Simulation summary

compound; symmetry; case; method; result
BeGeTi; P6_3/mmc; -; PBEsol; formation energy -0.48 eV/atom
(NO)(PF6); P1; (01-1) surface; r2SCAN+rVV10; surface energy σ 0.23 J m-2
GeLi(001); I4_1/amd; -; r2SCAN; surface energy σ 0.36 J m-2
BCr3N; Cmcm; -; r2SCAN; "rigidity modulus 150 GPa; Young's modulus 360 GPa"